{"formula": "carbon substituted for silicon near the interface of SiO2 with the (11-20) face of 4H-SiC", "case": "2.0 Å into the amorphous SiO2 from interface 2, at a site bonded to 1 C + 3 O, Fermi level at the VBM of 4H-SiC, against graphite and Si", "xc": "r2SCAN", "remark": "one site in one model; not converged with the cell's size; not checked against measurements", "ΔE_f, charge state -2 [eV]": 12.00}
{"formula": "clean (110) face of TiO2 in the rutile structure", "case": "C atom (in CH3O; bonded to 3 H and O) of the adsorbed product of the step MeOH → OMe* + H* (MeOH dissociates at a bond to H), at a coverage of 0.87/nm²", "xc": "HSE06 ΔSCF on r2SCAN+rVV10 geometries", "remark": "not checked against measurements; the product may have lower forms", "C 1s binding energy shift relative to C bonded to 3 H and O in gas-phase methanol [eV]": -0.56}